| Crystal | Space group | Functional | Result |
|---|---|---|---|
| Ga₄InPt₃Y₂ | P-4m2 | r2SCAN | electrons per atom (filled shells, In 5p) 2.2; band centre from the Fermi level (filled shells, In 5p) -4.04 eV; electrons per atom (filled shells, Ga 4s) 1.1; band centre from the Fermi level (filled shells, Ga 4s) -7.10 eV; electrons per atom (filled shells, Ga 4p) 2.3; band centre from the Fermi level (filled shells, Ga 4p) -3.42 eV |
| C26H36Cd2N2S6 | P-1 | r2SCAN+rVV10 | electron mass (at 9° from [1−11]) 3.3 m_e; electron mass (at 20° from the normal to the ac plane) 7.8 m_e; electron mass (at 10° from [10−1]) 13 m_e |